Simulation summary

| Crystal | Space group | Case | Functional | Remark | Result |
|---|---|---|---|---|---|
| Cu3SrGe2 | No. 12 | - | r2SCAN+D3(BJ)+SOC | - | theoretical energy band gap 0.00 eV |
| CdGa5Al5O16 | Cm | Zn substituting for Ga (site 3 of 4), 1 in 5 | PBEsol | - | substitution energy E_sub 2.86 eV |
| Mg3Sc4Rh | P4/mmm | (110) surface, 9.2 Å film | r2SCAN | - | E_surf 1.16 J/m2 |
| SnZnCu2Se4 | No. 121 | Ru_Cu, on 1 of 8 sublattice sites | r2SCAN | - | substitution energy E_sub 2.01 eV |
| PbTe | - | thin film exposing the (11-20) face, film thickness ~11 Å | HISS | - | ionization potential 4.54 eV |
| Ga2Al2IrCo3 | No. 47 | - | optB86b-vdW | doubtful: it includes the strain energy of another functional's geometry | formation enthalpy -0.49 eV/atom |
| Zn5MgS2Se4 | No. 8 | neutral V_Zn (site 3 of 5), 24-atom cell, μi = μi(pure element) | vdW-DF2 | doubtful: it includes the strain energy of another functional's geometry | formation energy E_f 3.55 eV |
| ZrHf2S3Se3 | No. 146 | Mo_Zr, on 1 of 4 sublattice sites | MACE-MPA-0 (machine-learned potential) | doubtful: it includes the strain energy of another functional's geometry | substitution energy E_sub 3.11 eV |
| Mn2YB2 | No. 139 | - | PET-OMat-S (machine-learned potential) | - | V/N 12.0 A^3/atom |
| RhRuNbSc | No. 216 | neutral Sc_Rh, 32-atom cell, μi = μi(pure element) | PBEsol | - | formation energy E_f 1.62 eV |
| Ga4Cu3IrSr2 | No. 115 | neutral Cu_Ga (site 3 of 3), 30-atom cell, μi = μi(pure element) | LDA | doubtful: it includes the strain energy of another functional's geometry | formation energy E_f 1.52 eV |
| Cs2As2P | No. 69 | - | HSE06 | doubtful: the cell and its end members may not have kept one structure | E_mix (ref. Cs2As3 and Cs2P3, both Fmmm) 20.92 meV atom⁻¹ |